{"compound": "Ca2NiO4", "space_group": "I4/mmm", "system": "NM calculation", "method": "RPA@r²SCAN", "energy with respect to the ferromagnetically initialized state [meV per Ni atom]": 10.13}
{"compound": "Pt2NiZn", "space_group": "I4/mmm", "system": "ferromagnetic (110) planes stacked antiferromagnetically", "method": "HISS", "remark": "doubtful: it includes the strain energy of another functional's geometry", "energy with respect to the ferromagnetically initialized state [meV per Ni atom]": 68.95}
{"compound": "Pt4NiAg", "space_group": "P4/mmm", "system": "NM calculation", "method": "LAK", "remark": "doubtful: it includes the strain energy of another functional's geometry", "energy with respect to the ferromagnetically initialized state [meV per Ni atom]": 400.5}
{"compound": "Ni3In", "space_group": "Pm-3m", "system": "NM calculation", "method": "TPSS", "remark": "doubtful: it includes the strain energy of another functional's geometry", "energy with respect to the ferromagnetically initialized state [meV per Ni atom]": 9.82}
{"compound": "HfTaNb2Ni4Si8", "space_group": "I4mm", "system": "spins alternating (101) planes", "method": "HSEsol", "remark": "doubtful: it includes the strain energy of another functional's geometry", "energy with respect to the ferromagnetically initialized state [meV per Ni atom]": 57.97}
{"compound": "LaYPt4Ni6", "space_group": "Immm", "system": "ferromagnetic (010) planes stacked antiferromagnetically", "method": "DFT-HSE06", "remark": "doubtful: it includes the strain energy of another functional's geometry", "energy with respect to the ferromagnetically initialized state [meV per Ni atom]": -69.76}
{"compound": "LiNi5", "space_group": "R32", "system": "NM calculation", "method": "RPA@PBEsol", "remark": "doubtful: it includes the strain energy of another functional's geometry", "energy with respect to the ferromagnetically initialized state [meV per Ni atom]": 58.84}
{"compound": "NiNbGe2", "space_group": "P4/nmm", "system": "NM calculation", "method": "DFT-r2SCAN", "remark": "doubtful: it includes the strain energy of another functional's geometry", "energy with respect to the ferromagnetically initialized state [meV per Ni atom]": 34.95}